DFT results

Mn5Fe in Cm, -1.6% biaxial strain in the (100) plane
functional: r²SCAN
near-Fermi-level density of states (DOS, window half-width ≈ 0.2 eV): 1.158 states/eV per atom
energy difference ΔE with respect to the unstrained lattice: 9.346 meV/atom
average in-plane stress (tensile positive): -9.301 GPa

PtLiBa in P4/nmm, no. 129
functional: WC
remark: doubtful
near-Fermi-level density of states (DOS, window half-width ≈ 0.2 eV): 0.478 states/eV per atom